crystal	space group	case	functional	remark	result
the product complex of the gas-phase abstraction Rh(acac)3 + OH → Rh(CH3C(O)CHC(CH2)O)(acac)2 + H2O	-	doublet; acac: acetylacetonate	ωB97X-D3(BJ)	-	ΔS(298 K, 1 bar) relative to separated reactants -119.6 J/(mol K); q$_{Hirshfeld}$ (first reactant fragment) 0.22 e; integrated spin density on the atoms of reactant 1 1.00
C54 TiSi2(001) with one adsorbed F atom per cell	-	157 Å² surface cell, with a the shortest axis and c the longest	LAK + Boltzmann transport	the same calculation in r2SCAN missed its lab check on pure metals; the bare face reconstructs in this cell	degree of diffuse electron scattering, 1 - p (0 when purely specular) 0.479; current-direction-averaged slope of film resistivity versus inverse thickness per surface, thick-film limit 7.84 μΩ cm nm; excess resistivity × film thickness per surface, thick-film limit, for current flow along [100] 7.78 μΩ cm nm; excess resistivity × film thickness per surface, thick-film limit, for current flow along [010] 7.92 μΩ cm nm; defect cross-section for diffuse scattering 33.4 Å²; Δ(ρd) at 1 defect/nm², relative to the clean surface 5.47 μΩ cm nm
amorphous form of InGaZnO$_{4}$	-	O atom (bonded to 1 In, 1 Ga and 1 Zn; 1.81 Å from the defect) at an O vacancy (charge +2; the missing O was bonded to 2 In, 1 Ga and 1 Zn; nearest metals Ga at 2.1 Å, In at 2.4 Å, Zn at 2.6 Å, In at 2.8 Å and Zn at 3.2 Å)	HSE06 on r2SCAN geometries	such values missed their lab check; a learned potential made the glass; includes a lasting rearrangement of the glass	nuclear quadrupole coupling constant C_Q of ¹⁷O 4.42 MHz
gas-phase dissociation GeMe3Br → GeMe2Br + CH3	-	-	r2SCAN-D4//ωB97X-D3(BJ)	not checked against measurements	bond dissociation energy at 0 K 3.10 eV
GaN(0001), with OH on three in four of the top Ga atoms and H2O on the rest	-	(dimethylamino)trimethylsilane adsorbed, 1.05 nm² cell	transition-state theory on rev-vdW-DF2//r2SCAN+rVV10	not checked against measurements; the polar slab has an unscreened field; the slab has a lower form	lg(k$_{des}$/s⁻¹), molecular desorption, T = 150 °C 12.3
a regular Hf-O bond near the interface of amorphous HfO2 on amorphous In2O3	-	2.0 Å into the amorphous HfO2 from interface 1, total charge 0, reaction: Hf-O + H2 → Hf-H + H-O	RPBE	one path at one site in one model; may include a change elsewhere in the stack; not checked against measurements	initial-state energy, E$_{IS}$, with the lone neutral site and H$_{2}$ in the gas phase as the energy zero 1.31 eV; energy at the top of the minimum-energy path relative to the unreacted neutral site and isolated H$_{2}$ 2.24 eV; ΔE$_{FS}$ vs. neutral site + H$_{2}$(g) 1.72 eV
free-standing pristine monolayer GaS	-	-	r2SCAN+rVV10	-	highest occupied level relative to vacuum -6.58 eV; lowest unoccupied level relative to vacuum -3.68 eV
As-site-doped GaAs (F-43m) with 3.4×10²⁰ Bi atoms per cm³ (1.56% of that sublattice)	-	periodic array of neutral dopants, at the undoped r2SCAN lattice, no spin-orbit coupling	LAK on r2SCAN geometries	not checked against measurements	conduction band velocity normalized to the undoped band's at the level one electron per dopant would reach (corrected for the dopant array's band folding) 1; spectral weight of the unfolded conduction band at the hypothetical E$_{F}$ for n = N$_{dopant}$ 99 %; Bi contribution to the conduction band at the energy reached by filling it with one electron per dopant 0.4 %; fraction of the conduction band on the replaced host atom prior to doping, at the filling level for one electron per dopant 0.6 %
Ti on Mo's site in free-standing monolayer 2H-MoS2	-	-	r2SCAN+rVV10	such values missed their lab check	(-/2-) thermodynamic transition level above the valence band edge 1.72 eV; (-/2-) thermodynamic transition level below the conduction band edge 0.05 eV; defect level ε(-1/-2) with respect to the vacuum level -4.44 eV
gaseous AuCl3	-	name: gold trichloride	CCSD(T)//ωB97X-D3(BJ)	not checked against measurements	ionization energy without geometry relaxation 10.94 eV; IE_ad (rearranged cation structure) 10.06 eV; electron affinity at the fixed neutral geometry 4.13 eV; EA_adiab 4.48 eV; vertical detachment energy of the anion 4.76 eV
amorphous SiO2 with 4.1 OH per nm²	-	reaction O-H* + HfCp2Me2 → O-Hf(C5H5)2Me* + CH4 (HfCp2Me2 = bis(cyclopentadienyl)dimethylhafnium) at a full inhibitor layer of bis(dimethylamino)dimethylsilane (bound by SiMe2(NMe2)2 + H* → SiC4H12N* + C2H7N; 2.1 per nm²), 1.45 nm² cell, gas at 10 Pa	transition-state theory on rev-vdW-DF2//r2SCAN+rVV10	not checked against measurements; one patch of a glass that a learned potential made; the slab has a lower form; with estimated vibrations	base-10 logarithm of the per-site net rate in s⁻¹ at 150 °C, assuming no competing reactions -13.3; base-10 logarithm of the per-site net rate in s⁻¹ at 250 °C, assuming no competing reactions -11.2; base-10 logarithm of the per-site net rate in s⁻¹ at 350 °C, assuming no competing reactions -9.8
monoclinic gallium sesquioxide	-	Si dopant on a Ga site, tetrahedral Ga site, charge +1, no free-carrier scattering, averaged over directions	r2SCAN + T-matrix and Boltzmann transport	this method missed its lab check on dopants that give free carriers; the defect's scattering is probably a little low	lattice contribution to the thermal conductivity at 300 K with 1 × 10¹⁷ defects per cm³ 18.7 W m⁻¹ K⁻¹; lattice thermal conductivity κ$_{L}$ (300 K, 1e18 defects/cm³) 18.7 W m⁻¹ K⁻¹; lattice thermal conductivity κ$_{l}$ (300 K, 1e19 defects/cm³) 18.5 W m⁻¹ K⁻¹; lattice thermal conductivity at 300 K for a defect concentration of 1 × 10²⁰ cm⁻³ 16.5 W m⁻¹ K⁻¹; phonon thermal conductivity at 300 K and a defect density of 1 × 10²¹ cm⁻³ 10.6 W m⁻¹ K⁻¹
adlayer of MoCp on Mo/Si-terminated tetragonal MoSi2(110)	-	1.25 nm² cell	optB88-vdW//rev-vdW-DF2	not checked against measurements; at best metastable in rev-vdW-DF2	average formation energy per adsorbate at a coverage of 4.0 nm⁻², relative to bulk Mo and gas-phase CH$_{4}$ and H$_{2}$ 5.34 eV
gaseous Mo(dmae)2	-	name: bis(2-dimethylaminoethoxo)molybdenum	ωB97X-D3(BJ)	a ground state's spin is unsure	Hirshfeld charge q(Mo) 0.37 e; Hirshfeld charge on each 2-dimethylaminoethoxo ligand -0.19 e; spin population (Hirshfeld) of the molybdenum atom 3.46; Hirshfeld spin population on each 2-dimethylaminoethoxo ligand 0.27
vacant O site near the interface of the HfO$_{2}$/SiO$_{2}$ stack on the (110) face of Si	-	0.9 Å into the amorphous HfO2 from interface 2, the first interface of SiO2 with HfO2, at a site bonded to 3 Hf	HISS	one site in one model; a metastable level in HSE06; a lower structure may be missing; the same calculation in HSE06 missed its lab check	(+2/+1) charge transition level above the Si VBM 1.05 eV
Pd	Fm-3m	Cl trapped at a vacancy, Cl next to 12 Pd	DFT (r2SCAN)	run without spin, though r2SCAN would give the crystal moments	nearest Cl–Pd separation 2.48 Å; distance from Cl to the nearest ideal Pd lattice site (vacant) 0.45 Å
ordered Hf$_{0.5}$Zr$_{0.5}$O$_{2}$	Pc	Cu dopant on a Hf site, polar orthorhombic phase, Hf and Zr in alternate (001) planes, charge +1, spin 2, about C1 symmetry, nucleus: O with 1 Cu at 2.04 Å, 1 Zr at 2.38 Å and 1 Hf at 2.39 Å, 2.04 Å from the atom with the most spin, mean of 2 alike	r2SCAN on HSE06 geometries	this charge is never the stable one; a lower, rearranged state exists	quadrupolar coupling constant χ of oxygen-17 -11.7 MHz; net spin within the atom's Voronoi cell 0.912 electrons
amorphous Al$_{2}$O$_{3}$ surface with an OH density of 7.2 nm⁻²	-	reaction C8H17S* → C8H16 + SH* at a full inhibitor layer of 1-octanethiol (bound by OctSH + OH* → C8H17S* + H2O; 4.5 per nm²), 1.11 nm² cell	rev-vdW-DF2//r2SCAN+rVV10	r2SCAN+rVV10 missed its lab check on layers' densities and losses; one patch of a glass that a learned potential made; the slab has a lower form	activation barrier 2.17 eV; reaction energy excluding product desorption 0.90 eV; energy of reaction to the separated products 1.39 eV; energy of desorption of the volatile product 0.49 eV
a free-standing (112) film of 10 cation layers cut from tetragonal (P42/nmc) HfO2	-	indexed on a 3.6 × 3.6 × 5.2 Å cell, bare	PBEsol on r2SCAN+rVV10 geometries	not checked against measurements	energy of the parent bulk crystal relative to the bulk monoclinic (P21/c) phase 134.8 meV per cation
Sc-O bond breaking by HF$_{2}$⁻(aq) in Sc$_{2}$O$_{3}$ modeled as a Sc(OH)$_{2}$(H$_{2}$O)-OSc(OH)$_{2}$(H$_{2}$O) cluster	-	3 further explicit waters, etchant at 1 mol/L, an alternative to the lowest path found, a path on which the metal first binds the new group	PBE0-D3(BJ)/SMD//B3LYP-D4	this method missed its lab check; the metal has fewer neighbors than in many solids, so may react far more easily than its film; the metal may hold too few waters; ωB97M-V's barriers on metals are below measured ones; forms with a further bridge, which can be much lower, were left out	ΔG‡(25 °C, largest rise from reactants or any earlier minimum) 46.8 kJ mol⁻¹
the aqueous equilibrium [Ga(H2O)6]³⁺ + HO2⁻ ⇌ [Ga(HO2)(H2O)5]²⁺ + H2O	-	ligand, in any protonation state: peroxide	LC-ωPBE-D3(BJ)/SMD//B3LYP-D4 with no outer waters	the same calculation in ωB97M-V/SMD missed its lab check; the method's mean absolute error on like measurements is 8.8 log units	log10 of the stability constant at 25 °C 20.3
pristine Ru(0001)	-	ordered monolayer of the alcohol C4H10O (R-OH → RO* + ½ H2, R = butyl)	optB88-vdW on rev-vdW-DF2 geometries	this kind of calculation missed its lab check	most stable coverage by energy per molecule (among 3.97, 4.54 and 5.29) 3.97 molecules/nm²
bare Co(0001)	-	S atom (in C6H5S; bonded to C, and to 2 Co of the surface) of reacted PhSH (split into C6H5S (on Co) and H (on Co)), coverage 1.19 per nm²	r2SCAN ΔSCF on r2SCAN+rVV10 geometries	its lab check passed, but had no case like this; other products may be lower	binding energy of the S 2p3/2 photoemission line (zero at the Fermi level, calibrated using one measured line) 162.29 eV
reaction Ir(acac)* + O* → Ir* + CH3C(O)2CHC(CH3)O* on Ir(211)	-	acac: acetylacetonate	r2SCAN+rVV10//rev-vdW-DF2	this method puts whole depositions too far uphill	ΔE$_{rxn}$ (species adsorbed separately) 1.13 eV
the reaction TiI2* → TiI* + I* on Si-terminated TiSi(210) (axes b < c < a)	-	-	r2SCAN+rVV10//rev-vdW-DF2	the same calculation in rev-vdW-DF2 missed its lab check	activation energy (E$_{a}$) relative to the adsorbed reactant state 1.14 eV
gaseous Si(NMe2)3(OH)	-	name: tris(dimethylamino)(hydroxy)silane	ωB97M-V//ωB97X-D3(BJ)	-	N 2p contribution to the hole orbital after ionisation without geometry relaxation 74 %; H 1s contribution to the hole orbital after ionisation without geometry relaxation 18 %; hole-orbital RMS radius (vertical ionisation) 2.2 Å
zirconium	P6$_{3}$/mmc	Ni impurity	optB86b-vdW on r2SCAN geometries	the same calculation in r2SCAN missed its lab check	Q$_{int}$ (equilibrium, from the most stable site) 0.49 eV
regular silicon-oxygen bond near the interface of amorphous SiO$_{2}$ on amorphous InGaZnO$_{4}$	-	0.4 Å into the amorphous InGaZnO4 from interface 1, total charge 0, reaction: among the atoms of Si-O + a free H atom, a step that breaks In-O, In-O and Zn-O and forms In-O, Zn-O, Zn-O and O-H	HISS + transition-state theory with a kT/h prefactor	one path at one site in one model; a more direct path may be much lower; not checked against measurements	log10 of the forward rate constant (s⁻¹) from the ZPE-corrected barrier at 125 °C 9.0; log10 of the forward rate constant (s⁻¹) from the ZPE-corrected barrier at 400 °C 10.9
nickel monosilicide	Pnma	complex of two platinum atoms replacing two nickel atoms, MnP type structure, 96-site supercell, 3.41 Å apart, on lattice sites 3.34 Å apart, sharing 2 host neighbours	PBEsol on rescaled r2SCAN geometries	not checked against measurements	E$_{bind}$ (> 0 attractive, < 0 repulsive) 0.002 eV
isolated Cu adatom on Rh(111) under 3% biaxial tensile strain	-	-	transition-state theory on r2SCAN+rVV10 with PBEsol's prefactor	not checked against measurements; the slab's magnetism may be an artefact	site-to-site jump frequency per path along the easiest direction at 25 °C 1.7e+10 s⁻¹; site-to-site jump frequency per path along the easiest direction at 100 °C 4.3e+10 s⁻¹
binding of neutral C$_{5}$H$_{8}$O$_{2}$ to [Sn(OH)$_{4}$(H$_{2}$O)$_{2}$] in water yielding [Sn(C$_{5}$H$_{7}$O$_{2}$)(OH)$_{3}$(H$_{2}$O)] and 2 H$_{2}$O	-	ligand, in any protonation state: acetylacetonate	ωB97M-V/SMD//B3LYP-D4 with no outer waters	not checked against measurements, and ωB97M-V/SMD's mean absolute error on binding constants is 8.1 log units	base-10 logarithm of the equilibrium constant at 25 °C 4.8; standard-state reaction Gibbs free energy (25 °C) -27.7 kJ mol⁻¹
isolated neutral Kr–Ba diatomic system	-	lowest electronic state found, relative to the separate atoms	scalar-relativistic PBE0	not checked against measurements	pair interaction energy at an interatomic distance of 0.35 Å 7871.0 eV; pair interaction energy at an interatomic distance of 0.4 Å 5394.1 eV; pair interaction energy at an interatomic distance of 0.45 Å 3834.2 eV; pair interaction energy at an interatomic distance of 0.5 Å 2830.9 eV; pair interaction energy at an interatomic distance of 0.6 Å 1648.7 eV; pair interaction energy at an interatomic distance of 0.7 Å 984.8 eV